DFT results

hexagonal zirconium disulfide in P63mc (under biaxial strain of -4.5% in the (0001) plane, other dimensions fixed) was studied in LDA, where its calculated Eg^dir equals 1.310 eV.